First-principles data

We ran DFT-r2SCAN on cubic GaCu₆Ca₁₂ (Im3̄, No. 204) and found that its Cu 3d PDOS per atom integrated over occupied states is 9.9, its mean energy of the filled copper 3d states measured from the Fermi level is -3.04 eV, its Ga 4s PDOS per atom integrated over occupied states is 1.7, its mean energy of the filled gallium 4s states measured from the Fermi level is -5.41 eV, its Ga 4p PDOS per atom integrated over occupied states is 3.7 and its mean energy of the filled gallium 4p states measured from the Fermi level is -0.93 eV.